Calculated properties

crystal & space group & method & remark & mixing energy relative to Hf$_3$ZrN$_4$ and Hf$_3$TiN$_4$ in the Imm2 structure [meV/atom] \\
\hline
Hf$_6$ZrTiN$_8$ & Cm & vdW-DF-cx & doubtful: it includes the strain energy of another functional's geometry & 3.016 \\